Q: What does r²SCAN+rVV10 give for CaZrSe3 (space group P2/m)?
A: The total magnetic moment per atom is 0.00 μB per atom.

Q: What does r²SCAN give for Si4C4HCl (space group P3m1)?
A: The total magnetic moment per atom is 0.00 μB per atom.

Q: What does r²SCAN give for Ti7CrAl24 (space group P4/mmm) (remark: the magnetic order is undecided)?
A: The total magnetic moment per atom is 0.06 μB per atom.

Task: estimate the r²SCAN result for Ge3WN6 (space group P2_1/m).
Answer: total magnetic moment per atom 0.00 μB per atom

Q: What does r²SCAN+U give for Ni2In2O5 (space group P-3m1)?
A: The total magnetic moment per atom is 0.00 μB per atom.

Task: estimate the HSE06 result for K23Zr12ClO36 (space group P1).
Answer: total magnetic moment per atom 0.00 μB per atom

Task: estimate the HSE06+D3 result for Bi2ZnFeTe5 (space group P-3m1) (remark: the magnetic order is undecided).
Answer: total magnetic moment per atom 0.44 μB per atom

Task: estimate the PBEsol result for Nb3Mn (space group Pm-3n) (remark: the magnetic order is undecided).
Answer: total magnetic moment per atom 0.00 μB per atom

Q: What does r²SCAN+U+rVV10 give for FeTiSnO6 (space group P4_2nm)?
A: The total magnetic moment per atom is 0.44 μB per atom.

Task: estimate the r²SCAN result for Nd2MgSnO6 (space group P21/c) (remark: 4f moments left out).
Answer: total magnetic moment per atom 0.00 μB per atom

Task: estimate the r²SCAN result for Co2TiIn (space group P4/mmm).
Answer: total magnetic moment per atom 0.00 μB per atom

Q: What does r²SCAN give for PdGeO4 (space group I4_1md)?
A: The total magnetic moment per atom is 0.00 μB per atom.

Q: What does r²SCAN+rVV10 give for SiI2 (space group P-3m1)?
A: The total magnetic moment per atom is 0.00 μB per atom.

Q: What does r²SCAN+U give for CoPd2ZrO6 (space group P1)?
A: The total magnetic moment per atom is 0.00 μB per atom.

Task: estimate the r²SCAN result for Ca4Ru3SbO14 (space group R-3m).
Answer: total magnetic moment per atom 0.00 μB per atom

Q: What does r²SCAN give for Ba2AgTaO5 (space group I4/mmm)?
A: The total magnetic moment per atom is 0.00 μB per atom.

Q: What does r²SCAN give for BaCa2O3 (space group P1)?
A: The total magnetic moment per atom is 0.00 μB per atom.

Q: What does r²SCAN give for La6Gd2O11 (space group Pm)?
A: The total magnetic moment per atom is 0.00 μB per atom.

Q: What does r²SCAN give for Ba4CuInBi4 (space group Cm)?
A: The total magnetic moment per atom is 0.00 μB per atom.

Task: estimate the PBEsol result for L21 Fe2TiAl.
Answer: total magnetic moment per atom 0.23 μB per atom
In the lab, Fe2TiAl (phase not stated) shows a saturation moment per atom of 0.0275 μB (4.2 K).

Task: estimate the r²SCAN result for CaCr6Sn (space group Pmma).
Answer: total magnetic moment per atom 0.00 μB per atom

Task: estimate the r²SCAN result for Nb5V2N8 (space group Cmcm) (remark: the magnetic order is undecided).
Answer: total magnetic moment per atom 0.21 μB per atom

Q: What does r²SCAN+rVV10 give for Pd2S (space group P4_12_12)?
A: The total magnetic moment per atom is 0.00 μB per atom.

Task: estimate the r²SCAN result for Mg4HfN4 (space group Pbam).
Answer: total magnetic moment per atom 0.00 μB per atom

Q: What does r²SCAN+rVV10 give for ScInSe3 (space group P3m1)?
A: The total magnetic moment per atom is 0.00 μB per atom.

Q: What does r²SCAN+rVV10 give for Mg2Fe5Cu2CdAl6 (space group P4/mmm)?
A: The total magnetic moment per atom is 0.00 μB per atom.

Task: estimate the r²SCAN+U result for Cu5Cr2TiO8 (space group C2/m) (remark: the magnetic order is undecided).
Answer: total magnetic moment per atom 0.31 μB per atom

Task: estimate the r²SCANh result for orthorhombic Li2NiO2.
Answer: total magnetic moment per atom 0.00 μB per atom

Task: estimate the r²SCAN result for V11MnGa6N6 (space group P31m).
Answer: total magnetic moment per atom 0.00 μB per atom

Q: What does r²SCAN give for TaRhZn (space group Cmmm)?
A: The total magnetic moment per atom is 0.00 μB per atom.

Task: estimate the r²SCAN+rVV10 result for IrAsO5 (space group P2_12_12_1).
Answer: total magnetic moment per atom 0.00 μB per atom

Q: What does r²SCAN+rVV10 give for Mg2Cr2S5 (space group C2/m)?
A: The total magnetic moment per atom is 0.00 μB per atom.